K3Na3VI8 (space group R-3m, #166) by r²SCAN+U+rVV10 → ⟨q_Bader⟩(K) 0.82 e, ⟨q_Bader⟩(Na) 0.87 e, ⟨q_Bader⟩(V) 1.25 e, ⟨q_Bader⟩(I) -0.79 e